Calculated properties

HISS run on HfZrO4 (Pc), Mg on Hf's site next to a vacancy of O, on the O site with 2 Hf + 1 Zr neighbours at a mean 2.11 Å, net spin 1 μB at charge -1 and 0 μB at charge -2, in a metastable form at charge -2 (remark: such values missed their lab check) finished: vertical emission energy if radiative (electron capture at charge -1) = 0.08 eV, vertical photoionization energy (electron release from charge -2) = 2.05 eV
r2SCAN molecular dynamics run on partially F-exchanged H–Si(100)-(2×1), one H per dimer atom before 3.4 exchanges of H for F per nm², one impact of a neutral 25 eV Ar atom, incident along the normal, on a line that passes 1.44 Å from F 1.5 Å above the top and 1.75 Å from Si at the top, slab at 0 K, depths below the host's highest atom, negative above it (remark: one trajectory, not a mean) finished: depth of the projectile (at 39 fs) = -0.62 Å, depth of the projectile (at 46.4 fs) = -0.10 Å, depth of the projectile (at 79.4 fs) = 0.81 Å, depth of the projectile (at 143.9 fs) = 0.17 Å, depth of the projectile (at 190.4 fs) = -1.52 Å, depth of the projectile (at 244.4 fs) = -3.89 Å
harmonic transition-state theory on RPBE//rev-vdW-DF2 run on SiBrN(CH3)2* → SiN(CH3)2* + Br* on Si-terminated ZrSi2(021) (c < a < b) (remark: the barrier may be too low, as DFT didn't follow the whole path) finished: log10 of the forward rate constant in s⁻¹ (200 °C) = 10.9, log10 of the forward rate constant in s⁻¹ (300 °C) = 11.2, log10 of the forward rate constant in s⁻¹ (400 °C) = 11.4, log10 of the backward rate constant in s⁻¹ (300 °C, per site at unit coverages) = 3.1
HSE06 run on wurtzite AlN, complex formed by a zinc dopant on an aluminum site and a calcium dopant on an aluminum site (Zn(Al)–Ca(Al)), charge -1, spin 1/2, about Cs symmetry, nucleus: Al with 4 N at 1.86 to 1.89 Å, 1.86 Å from the atom with the most spin, mean of 2 alike finished: quadrupole coupling eQVzz/h of ²⁷Al = -4.13 MHz, field-gradient asymmetry η = 0.71, net spin on the atom (in its Voronoi cell) = -0.002 electrons, net s spin on the atom (in its PAW sphere) = -0.003 electrons, net p spin on the atom (in its PAW sphere) = -0.006 electrons, net d spin on the atom (in its PAW sphere) = 0.004 electrons
r2SCAN run on cubic GaAs, complex formed by the lithium interstitial and gallium on the arsenic site (Li(i)–Ga(As)), in its lowest form at each charge (remark: the spin is unsure) finished: lowest principal value of the elastic dipole (positive if it expands the crystal) (charge +1, Fermi level at the valence band top) = -1.8 eV, middle principal value of the elastic dipole (positive if it expands the crystal) (charge +1, Fermi level at the valence band top) = 8.4 eV, highest principal value of the elastic dipole (positive if it expands the crystal) (charge +1, Fermi level at the valence band top) = 10.5 eV
binary-encounter-Bethe (BEB) theory on G0W0 levels//ωB97X-D3(BJ) run on gaseous Sn(allyl)Cl3, name: (allyl)trichlorotin (remark: not checked against measurements) finished: electron energy at the peak of the ionization cross section = 68 eV
r2SCAN + T-matrix run on rutile GeO2 (#136), chlorine dopant on an oxygen site (Cl(O)), charge +1 (remark: not checked against measurements; the defect's scattering is probably a little low; a charged defect's resonance can depend on the cell's size; rough, as an atom is too loosely held to be harmonic) finished: lowest resonant phonon-scattering frequency (sharp or broad, from the scattering phase shifts) = 2.1 THz
r2SCAN+rVV10 run on OH-terminated α-cristobalite SiO2(101) with 4.9 single Si-OH groups per nm², band of the rock of CH3 bonded to N (mixed with the antisymmetric N-C stretch of CH3 bonded to N; the 3rd highest in wavenumber of 3 such; 6 modes per cell) at the reacting site after the step Mg-O-H* + Hf(NMe2)4 → Mg-O-Hf(NMe2)3* + HNMe2 (earlier: MgCp2 binds at O-H and loses Cp as CpH, then H2O replaces the grafted group's Cp with OH, releasing CpH), 1.6 nm² cell (remark: such values missed their lab check in r2SCAN+rVV10; the product may have lower forms) finished: harmonic wavenumber (intensity-weighted mean) = 1075 cm-1, harmonic wavenumber with D in place of H = 831 cm-1
HSE06 on r2SCAN geometries run on amorphous In-Ga-Zn oxide (In:Ga:Zn = 2:1:3), Ga atom (bonded to 4 O; 2.90 Å from the defect) at an O vacancy (charge +2; the missing O was bonded to 2 In and 1 Zn; nearest metals In at 2.3 Å, In at 2.5 Å, Zn at 2.8 Å, Ga at 2.9 Å and Ga at 3.0 Å) (remark: such values missed their lab check; a learned potential made the glass) finished: quadrupole coupling C_Q of ⁷¹Ga = 13.0 MHz
r2SCAN on HSE06 geometries run on bixbyite In2O3 (#206), complex formed by a zinc dopant on an indium site and a zinc dopant on an indium site (Zn(In)–Zn(In)), charge -1, spin 1/2, on the In site with 6 O at a mean 2.18 Å and the In site with 6 O at a mean 2.19 Å, about C1 symmetry, nucleus: In with 6 O at 2.14 to 2.21 Å, 3.97 Å from the atom with the most spin (remark: this charge is never the stable one) finished: quadrupole coupling eQVzz/h of ¹¹⁵In = 156 MHz, net spin on the atom (in its Voronoi cell) = 0.000 electrons
r2SCAN with HSE06 band edges run on Ga3AlP4 (P-43m), interstitial Zn, an ordered alloy (remark: a lower state may be missing; the guest may have taken a host atom's site) finished: transition level above valence band (+2/0) = 1.27 eV, transition level below conduction band (+2/0) = 1.02 eV
DLPNO-CCSD(T)/CBS//B3LYP-D4 plus ωB97M-V/SMD solvation run on aqueous cleavage of the Si-Si bond of Si(OH)3-SiH2CH3 (a cluster model of carbon-doped silicon) by water, 3 further explicit waters, in pure water, associative path (remark: this method missed its lab check; the change with temperature is unreliable) finished: log10 of the Eyring rate per bond in s⁻¹ (80 °C, in pure water) = -8.7, log10 of the Eyring rate per bond in s⁻¹ (160 °C, in pure water) = -6.4
r2SCAN+rVV10 run on freestanding (111)-oriented monoclinic Hf0.5Zr0.5O2 (P21/c) thin film with a thickness of 6 cation layers, Hf and Zr in alternate planes, bare, doped with 1 Si for Hf per 49 Å² cell, dopants in the second cation layer (remark: not checked against measurements) finished: solution energy (taking up α-cristobalite and giving off monoclinic HfO2) = 1.550 eV per Si, change on doping in the vacuum-level step (face near the dopants minus far face) = -0.01 eV
optB88-vdW on rev-vdW-DF2 geometries run on bare Cu(100), ordered monolayer of the alcohol C8H18O (R-OH → RO* + ½ H2, R = octyl), 3.94 molecules per nm², 1 per cell (remark: not checked against measurements) finished: reaction energy per molecule (from the uncoated surface and the gas, negative if favourable) = -1.30 eV
HSE06 ΔSCF run on SiO2 on 4H-SiC(1-100), C atom (bonded to 1 C at 1.49 Å and 3 Si at 1.95 to 2.00 Å; bonded to the added C; 1.1 Å into the 4H-SiC from the interface) at interstitial C (charge +2; 0.9 Å into the 4H-SiC from the interface) in a stack (remark: atoms' shifts narrowly missed their lab check; one small model of the interface; includes a wider rearrangement of the stack; atoms move off their sites) finished: core-level C 1s binding-energy shift (relative to the same atom without the defect) = 2.27 eV
HSE06 run on wurtzite ZnO (P63mc), Pd on Zn's site, charge +1, spin 3/2, about C3v symmetry finished: net spin on all the O atoms = 1.26 electrons, net spin on all the Pd atoms = 1.69 electrons, net spin on all the Zn atoms = 0.04 electrons
RPBE//rev-vdW-DF2 run on the reaction cyclo[C(CH2CH3)CH2CH2CH2CH]* → cyclo[C(CH2CH3)CH2CH2CHCH]* + H* on Al/Ru-terminated RuAl(110) (remark: the reactant is unbound in this method, so this means little) finished: activation barrier from the adsorbed reactant = 0.42 eV
r2SCAN run on amorphous In-Ga mixed oxide with a molar In-to-Ga ratio of 2:1, O atom (bonded to 2 In and 1 Ga; to 2 In and 2 Ga without the defect; 3.94 Å from the defect) at an O vacancy with one H 4.3 Å away (charge -1; as H on metal; the missing O was bonded to 2 In and 1 Ga; the metals nearest to the vacant site are In at 1.8 Å, In at 2.0 Å, In at 2.2 Å, In at 2.3 Å and In at 3.8 Å) (remark: such values missed their lab check; a learned potential made the glass; it may ionize in a larger cell; metals trap two of the electrons, and in HSE06 such forms are almost never as stable as charge +1) finished: quadrupole coupling C_Q of ¹⁷O = 2.78 MHz, field-gradient asymmetry η = 0.85
HSE06 run on cubic Y2O3 (#206), complex formed by a nitrogen dopant on an oxygen site and a calcium dopant on an yttrium site (N(O)–Ca(Y)), charge -1, spin 1/2, on the Y site with 6 O at a mean 2.28 Å, about C1 symmetry, nucleus: O with 3 Y at 2.21 to 2.29 Å and 1 Ca at 2.38 Å, 3.1 Å from the atom with the most spin finished: isotropic ¹⁷O hyperfine coupling a = -2.42 MHz, axial ¹⁷O hyperfine coupling b (A∥ = a + 2b) = -2.04 MHz, quadrupole coupling eQVzz/h of ¹⁷O = -0.95 MHz, field-gradient asymmetry η = 0.46, net spin on the atom (in its Voronoi cell) = 0.011 electrons, net p spin on the atom (in its PAW sphere) = 0.009 electrons
harmonic transition-state theory on optB88-vdW//rev-vdW-DF2 run on the reaction O2* → 2 O* on Rh(111) precovered with 3.0 PF3 per nm², 1.01 nm² cell (remark: the same calculation in rev-vdW-DF2 missed its lab check on clean surfaces' barriers; any barrier to entering the layer is left out) finished: log10 of the reaction probability per collision from the gas (300 °C, if the layer doesn't block it) = 0.0
DD-r2SCAN run on ZrSiO4 (I41/amd), La on Zr's site next to a vacancy of O, in its lowest form at each charge (remark: the supercell may bias an open shell's anisotropy; not checked against measurements) finished: lowest principal value of the elastic dipole (positive if it expands the crystal) (charge -2, Fermi level at the valence band top) = 15.6 eV, middle principal value of the elastic dipole (positive if it expands the crystal) (charge -2, Fermi level at the valence band top) = 23.8 eV, highest principal value of the elastic dipole (positive if it expands the crystal) (charge -2, Fermi level at the valence band top) = 31.1 eV
TASK on r2SCAN geometries run on P-4m2 phase of GaAlAs2 with beryllium substituted for 6.25% of its gallium atoms (6.8×10²⁰ dopants per cm³), ordered alloy, periodic array of neutral dopants, at the undoped r2SCAN lattice, no spin-orbit coupling (remark: the same calculation in HSE06 missed its lab check) finished: computed change in the band gap on doping (between the host-like band edges) = 0.013 eV
r2SCAN run on amorphous indium gallium zinc oxide with an atomic ratio of In:Ga:Zn = 1:3:2, Ga atom (bonded to 4 O; 3.91 Å from the defect) at interstitial H (charge -1; as H on metal; nearest metals Zn at 1.8 Å, In at 2.0 Å, Zn at 2.0 Å, Ga at 3.1 Å and Zn at 3.6 Å) (remark: not checked against measurements; a learned potential made the glass; usually not the lowest form at this charge; includes a lasting rearrangement of the glass; without the cell's charged background, about 0.2 eV higher per unit of positive charge; with the core hole its sign may differ) finished: initial-state Ga 1s binding-energy shift (relative to its element's mean in the defect-free film) = 0.25 eV, initial-state Ga 1s binding-energy shift (relative to the same atom without the defect) = -0.10 eV
RPBE//rev-vdW-DF2 run on the reaction Ni(CH2CHCH2)2* → Ni(CH2CHCH2)(CH2CHCH)* + H* on Si-terminated NiSi2(111) precovered with 5.2 I per nm², 1.15 nm² cell (remark: the reactant is unbound in this method, so this means little) finished: activation barrier from the adsorbed reactant = 0.95 eV
BEEF-vdW on rescaled rev-vdW-DF2 geometries run on stepped Ru(10-15) slab with one Mn-for-Ru substitution in its topmost atomic plane (remark: the same calculation in rev-vdW-DF2 missed its lab check on pure metals) finished: substitution energy (Mn taken from a free Mn atom, Ru returned to solid Ru) = -3.84 eV, segregation energy (from the like site 3.9 Å deep, negative if this site is favored) = -0.50 eV
harmonic transition-state theory on rev-vdW-DF2 run on surface reaction TiF4* + SiI3* ⟶ TiF3* + SiFI3* on the Si/Ti-terminated Ti5Si3(0001) slab (remark: this method missed its lab check on barriers; the program warned about an electronic state) finished: log10 of the forward rate constant in s⁻¹ (200 °C, per site at unit coverages) = -6.7, log10 of the forward rate constant in s⁻¹ (300 °C, per site at unit coverages) = -3.2, log10 of the forward rate constant in s⁻¹ (400 °C, per site at unit coverages) = -0.8, log10 of the backward rate constant in s⁻¹ (300 °C, per site at unit coverages) = 11.1
r2SCAN on r2SCAN+rVV10 geometries run on WO3 glass, reaction W-O + H2S → W-SH + H-O of one molecule with one W-O bond, at one 1.7 Å bond picked for a low transition state, with the attacked W bonded to 4 O, and the leaving O to 1 W (remark: barely checked against measurements; a learned potential made the glass; other bonds change too; its cells are open ones, with large voids; probably about 0.2 eV too low, to judge by coupled cluster on molecules; the search is unsure in glasses with a metal; the attacked bond doesn't fully break) finished: transition-state energy (relative to the free gas and the empty glass) = -0.03 eV
r2SCAN run on 4H-SiC, complex formed by a gallium dopant on a silicon site and a gallium dopant on a silicon site (Ga(Si)–Ga(Si)), in its lowest form at each charge (remark: the spin is unsure; not checked against measurements) finished: lowest principal value of the elastic dipole (positive if it expands the crystal) (charge 0) = -0.8 eV, middle principal value of the elastic dipole (positive if it expands the crystal) (charge 0) = 17.4 eV, highest principal value of the elastic dipole (positive if it expands the crystal) (charge 0) = 18.1 eV
HSE06 on r2SCAN geometries run on Ge (#227), interstitial nickel atom at a 90° Shockley partial dislocation, Burgers vector 1/6⟨112⟩, line along ⟨110⟩, glide plane (111), core structure: glide set, with the double-period reconstruction, one defect per 16.1 Å of line (remark: the same calculation in r2SCAN missed its lab check in Si; an electronic state is unsure) finished: binding energy to the dislocation (positive if they attract, Fermi level 0.04 eV above the valence band) = 0.60 eV, binding energy to the dislocation (positive if they attract, Fermi level 0.61 eV above the valence band) = 0.60 eV
r2SCAN-D4/SMD//B3LYP-D4 run on the aqueous cleavage of the Si-O bond of Si(OH)2F-OSiH3 (a cluster model of SiO2) by HF with acetic acid, 3 further explicit waters, etchant at 1 mol/L, its parts already together, associative path (remark: this method missed its lab check) finished: Gibbs energy of the reactant complex relative to the separated reactants (25 °C) = 7.4 kJ/mol
ωB97X-D3(BJ) run on the gas-phase protolysis MoH2Cp2 + HN(CH3)2 → MoH(N(CH3)2)Cp2 + H2 finished: activation entropy at 298 K and 1 bar (from separated reactants, singlet path) = -178.3 J/(mol K), zero-point contribution to the activation enthalpy (from separated reactants, singlet path) = -3.4 kJ/mol
HSE06-D3(BJ)//r2SCAN+rVV10 run on a-InGaZnO4 with 6.9 OH/nm², etch step *Zn + *OH + HF(g) → *Zn-F + H2O(g) (HF turning OH into H2O, with its F going to Zn), 1.16 nm² cell (remark: not checked against measurements; a better way to the gas may need less; one patch of a glass that a learned potential made; the saddle covers only part of the step; the surface is metastable, as it has a lower form) finished: overall barrier (largest rise from any state to a later one, desorption included) = 1.44 eV